DFT results

extra Mg atom in organosilicate glass (SiCOH) with CH2 as a quarter of its bridges, mean over cells' lowest sites
functional: HSE06 on r2SCAN geometries
remark: not checked against measurements; the glass is a bond-switching model
E(2+/0) - E_VBM: 3.17 eV